| Compound | Space group | Case | Method | Remark | Result |
|---|---|---|---|---|---|
| tantalum aluminum oxide Ta<sub>2</sub>AlO<sub>6</sub> | P4<sub>2</sub>/mnm, #136 | (100) face, 9.3 Å film | r²SCAN+rVV10 | - | ionization potential 4.96 eV |
| CoNiCu<sub>3</sub> intermetallic | Imm2, #44 | - | r²SCAN+rVV10 | - | net moment 0.49 μB per atom |
| Pd<sub>2</sub>Ag<sub>5</sub> intermetallic | P-1, #2 | V<sub>Ag</sub><sup>0</sup> defect (next to 8 Ag and 4 Pd), 28-atom cell, Ag-rich | HSE06 | doubtful: it includes the strain energy of another functional's geometry | defect formation energy 1.04 eV |
| niobium sulfide NbS<sub>2</sub> | P-6m2, #187 | 2D sheet, 3 layers | r²SCAN+D3(BJ) | - | cleavage energy 0.45 J/m² |
| AlNbO4 | F-43m | N substituting for O, 1 in 16 | HSE06 | - | calculated widest gap near the Fermi level 3.554 eV; calculated gap between filled and empty levels 1.317 eV; net spin moment of the cell 1 μB |
| YbPt<sub>3</sub> intermetallic | Pm-3m, #221 | (111) face, 7.0 Å film | HSE06 | - | work function 4.35 eV |
| strontium copper oxide SrCu<sub>7</sub>O<sub>12</sub> | Im-3, #204 | N<sub>O</sub> defect, 1 in 24 | HSE06 | doubtful: the cells may differ in a second way, such as a distortion that only some of them made, so their differences needn't come from the stated change | density of states within about 0.4 eV of the Fermi level 0.133 states/eV per atom |
| RbBS<sub>3</sub>(001) | P2<sub>1</sub>/c, #14 | 11.2 Å film | WC | doubtful: it includes the strain energy of another functional's geometry | surface energy 0.40 J/m² |